Y2TeSe [P4mm], (110) surface, 14.5 Å film; DFT-PBEsol; work function: 2.98 eV
InAl4Sb5 [I-4], (100) surface, 14.8 Å film; HISS+SOC; computed smallest direct gap: 0.742 eV